DFT results

According to DFT-r2SCAN, an isolated 1.25 nm thick (101) slab of IrSi in Pnma (slab of 18 atomic planes cleaved to leave Ir 0.21 Å above the underlying Si plane on each face, conduction along [010] at 300 K) (remark: not checked against measurements; magnetic here, unlike the bulk, perhaps spuriously; functionals differ widely on its moments) has a ballistic conductance per width (Fermi level shifted by -0.2 eV) of 9.49 G₀/nm, a ballistic conductance per width (Fermi level shifted by -0.1 eV) of 10.8 G₀/nm, a ballistic conductance per width (Fermi level shifted by +0.1 eV) of 9.62 G₀/nm and a ballistic conductance per width (Fermi level shifted by +0.2 eV) of 9.56 G₀/nm.

According to RPBE on rescaled r2SCAN geometries, an isolated 2.88 nm thick (001) slab of Al3Hf in I4/mmm (D0₂₂ structure, 13 atomic layers, Al-terminated on both faces, 300 K, current along [110]) (remark: not checked against measurements) has a ballistic conductance per width of 14.8 G₀/nm, a ballistic conductance per cross-sectional area of 0.395 ×10¹⁵ S/m², a ratio to the bulk's ballistic conductance per area of 0.869 and a ratio to the bulk's conductivity (at the same constant relaxation time) of 0.687.

According to r2SCAN on rescaled PBEsol geometries, an isolated 1.13 nm thick (111) slab of Pt in Fm-3m (slab of 5 atomic layers, ordered N adlayer (7.5 atoms/nm²) on the top surface, 300 K, transport along [10-1]) (remark: not checked against measurements) has a ballistic conductance per width of 17.6 G₀/nm, a ballistic conductance per cross-sectional area of 1.20 ×10¹⁵ S/m², a ratio to the bulk's ballistic conductance per area of 0.588, a ratio to the bulk's conductivity (at the same constant relaxation time) of 0.382 and a ratio to the clean film's ballistic conductance (along the same crystal direction) of 0.647.

According to DFT-r2SCAN, a free-standing 0.84 nm thick (100) film of ScAl in Pm-3m (5 atomic layers, both faces Al-terminated, 300 K, current along [011]) (remark: not checked against measurements) has a ballistic conductance per width (Fermi level shifted by -0.2 eV) of 6.02 G₀/nm, a ballistic conductance per width (Fermi level shifted by -0.1 eV) of 5.90 G₀/nm, a ballistic conductance per width (Fermi level shifted by +0.1 eV) of 4.85 G₀/nm and a ballistic conductance per width (Fermi level shifted by +0.2 eV) of 4.06 G₀/nm.

At the DFT-r2SCAN level, an isolated 1.19 nm thick (110) slab of ZrSi2 in Cmcm (atomic layers: 20, termination: Si on both faces, as-cut spacing to next Si layer: 0.37 Å, temperature: 300 K, transport direction: [1-10]) (remark: not checked against measurements) shows a ballistic conductance per width (Fermi level shifted by -0.2 eV) of 3.40 G₀/nm, a ballistic conductance per width (Fermi level shifted by -0.1 eV) of 3.27 G₀/nm, a ballistic conductance per width (Fermi level shifted by +0.1 eV) of 3.72 G₀/nm and a ballistic conductance per width (Fermi level shifted by +0.2 eV) of 3.65 G₀/nm.

According to PBEsol on rescaled r2SCAN geometries, an isolated 0.21 nm thick (01-12) slab of Pt2Al3 in P-3m1 (3-monolayer film, J ∥ [01-1-1], 300 K) (remark: not checked against measurements) has a ballistic conductance per width (Fermi level shifted by -0.2 eV) of 0.494 G₀/nm, a ballistic conductance per width (Fermi level shifted by -0.1 eV) of 0.585 G₀/nm, a ballistic conductance per width (Fermi level shifted by +0.1 eV) of 1.03 G₀/nm and a ballistic conductance per width (Fermi level shifted by +0.2 eV) of 1.41 G₀/nm.

At the PBEsol + non-self-consistent spin-orbit coupling on rescaled r2SCAN geometries level, an isolated 0.65 nm thick (110) slab of Ru2Al3 in I4/mmm (3-monolayer film, J ∥ [1-10], 300 K) (remark: not checked against measurements) shows a ballistic conductance per width (Fermi level shifted by -0.2 eV) of 5.11 G₀/nm, a ballistic conductance per width (Fermi level shifted by -0.1 eV) of 5.66 G₀/nm, a ballistic conductance per width (Fermi level shifted by +0.1 eV) of 4.45 G₀/nm and a ballistic conductance per width (Fermi level shifted by +0.2 eV) of 4.56 G₀/nm.

According to PBEsol + non-self-consistent spin-orbit coupling on rescaled r2SCAN geometries, a free-standing 1.73 nm thick (111) film of AuAl2 in Fm-3m (15 atomic layers, both faces Al-terminated and cut 0.87 Å above the next Au layer, 300 K, current along [1-21]) (remark: not checked against measurements) has a ballistic conductance per width (Fermi level shifted by -0.2 eV) of 12.7 G₀/nm, a ballistic conductance per width (Fermi level shifted by -0.1 eV) of 13.1 G₀/nm, a ballistic conductance per width (Fermi level shifted by +0.1 eV) of 11.8 G₀/nm and a ballistic conductance per width (Fermi level shifted by +0.2 eV) of 11.7 G₀/nm.

According to PBEsol on rescaled r2SCAN geometries, a free-standing 0.87 nm thick (111) film of TiSi2 in Fddd (with a the shortest axis and c the longest, 14 atomic layers, both faces Si-terminated and cut 0.28 Å above the next Si layer, with 4.4 F atoms/nm² adsorbed in an ordered layer on the top face, 300 K, current along [1-10]) (remark: not checked against measurements) has a ballistic conductance per width of 4.04 G₀/nm, a ballistic conductance per cross-sectional area of 0.362 ×10¹⁵ S/m², a ratio to the bulk's ballistic conductance per area of 0.580 and a ratio to the bulk's conductivity (at the same constant relaxation time) of 0.300.

At the DFT-r2SCAN level, an isolated 0.83 nm thick (110) slab of PtAl2 in Fm-3m (4-monolayer film, J ∥ [001], 300 K) (remark: not checked against measurements) shows a ballistic conductance per width (Fermi level shifted by -0.2 eV) of 7.06 G₀/nm, a ballistic conductance per width (Fermi level shifted by -0.1 eV) of 7.27 G₀/nm, a ballistic conductance per width (Fermi level shifted by +0.1 eV) of 6.06 G₀/nm and a ballistic conductance per width (Fermi level shifted by +0.2 eV) of 6.97 G₀/nm.

According to DFT-r2SCAN, an isolated 0.36 nm thick (110) slab of Al2Sc in Fd-3m (3 atomic layers thick, Al-terminated top and bottom, current in the [001] direction at 300 K) (remark: not checked against measurements; magnetic here, unlike the bulk, perhaps spuriously) has a ballistic conductance per width (Fermi level shifted by -0.2 eV) of 2.73 G₀/nm, a ballistic conductance per width (Fermi level shifted by -0.1 eV) of 2.52 G₀/nm, a ballistic conductance per width (Fermi level shifted by +0.1 eV) of 2.27 G₀/nm and a ballistic conductance per width (Fermi level shifted by +0.2 eV) of 2.13 G₀/nm.

At the RPBE on rescaled r2SCAN geometries level, an isolated 4.88 nm thick (100) slab of PtAl in P213 (40 atomic layers, both surfaces Al/Pt-terminated and cut 0.92 Å above the next Al/Pt plane, T = 300 K, transport along the higher-conductivity in-plane <100> direction) (remark: not checked against measurements) shows a ballistic conductance per width of 11.3 G₀/nm, a ballistic conductance per cross-sectional area of 0.177 ×10¹⁵ S/m², a ratio to the bulk's ballistic conductance per area of 0.764 and a ratio to the bulk's conductivity (at the same constant relaxation time) of 0.695.

At the DFT-r2SCAN level, an isolated 0.39 nm thick (101) slab of Ta2Si in I4/mcm (slab of 6 atomic planes cleaved to leave Ta 0.34 Å above the underlying Si plane on each face, conduction along [1-1-1] at 300 K) (remark: not checked against measurements) shows a ballistic conductance per width (Fermi level shifted by -0.2 eV) of 3.29 G₀/nm, a ballistic conductance per width (Fermi level shifted by -0.1 eV) of 2.61 G₀/nm, a ballistic conductance per width (Fermi level shifted by +0.1 eV) of 1.94 G₀/nm and a ballistic conductance per width (Fermi level shifted by +0.2 eV) of 1.79 G₀/nm.

At the DFT-r2SCAN level, a free-standing 0.75 nm thick (101) film of W2N in I41/amd (12 atomic layers, both faces W-terminated and cut 0.94 Å above the next N/W layer, 300 K, current along [010]) (remark: not checked against measurements; magnetic here, unlike the bulk, perhaps spuriously; functionals differ widely on its moments; another spin state competes) shows a ballistic conductance per width (Fermi level shifted by -0.2 eV) of 4.42 G₀/nm, a ballistic conductance per width (Fermi level shifted by -0.1 eV) of 4.80 G₀/nm, a ballistic conductance per width (Fermi level shifted by +0.1 eV) of 4.47 G₀/nm and a ballistic conductance per width (Fermi level shifted by +0.2 eV) of 4.30 G₀/nm.

According to DFT-r2SCAN, an isolated 3.16 nm thick (010) slab of HfSi2 in Cmcm (slab of 21 atomic planes cleaved to leave Si 2.10 Å above the underlying Hf plane on each face, conduction along [001] at 300 K) (remark: not checked against measurements) has a ballistic conductance per width (Fermi level shifted by -0.2 eV) of 18.1 G₀/nm, a ballistic conductance per width (Fermi level shifted by -0.1 eV) of 16.9 G₀/nm, a ballistic conductance per width (Fermi level shifted by +0.1 eV) of 16.9 G₀/nm and a ballistic conductance per width (Fermi level shifted by +0.2 eV) of 18.8 G₀/nm.

At the PBEsol + non-self-consistent spin-orbit coupling on rescaled r2SCAN geometries level, an isolated 0.64 nm thick (110) slab of Nb3Al in Pm-3n (slab of 7 atomic planes cleaved to leave Nb 0.92 Å above the underlying Al plane on each face, conduction along [001] at 300 K) (remark: not checked against measurements) shows a ballistic conductance per width of 3.63 G₀/nm, a ballistic conductance per cross-sectional area of 0.440 ×10¹⁵ S/m², a ratio to the bulk's ballistic conductance per area of 0.486 and a ratio to the bulk's conductivity (at the same constant relaxation time) of 0.515.